DFT results

Task: estimate the r2SCAN result for the (30$\bar{3}$1) face of CaCu5-type LaCu$_5$.
Answer: specific surface energy 1.3 J m-2

Q: What does r2SCAN+D4 give for the (110) surface of Ge5Te6 (C2/m)?
A: The specific surface energy is 0.3 J m-2.